First-principles data

According to r2SCAN+rVV10, a configurationally random alloy of Pb0.629Cd0.371Te (Fm-3m) (remark: The semilocal gap was 0.11 eV narrower at other k-points than at the end members' valleys, so the gap is too wide by about that) has a mixing enthalpy of 8.5 meV per atom, a solid-solution interaction parameter W of 0.072 eV per shared site, a density of 7.86 g/cc and a departure of the cell volume from Vegard's law (positive if larger) of 0.0 %.
According to HSE06, the lithium-barium pair (Li_i–Ba_Hf) in monoclinic hafnium(IV) oxide (P21/c) (remark: the host may rearrange around Ba_Hf–Li_i(+1)) has a metastable (+1/0) level relative to the valence band maximum of 1.43 eV and a metastable (+1/0) level's depth below the conduction band minimum of 4.25 eV.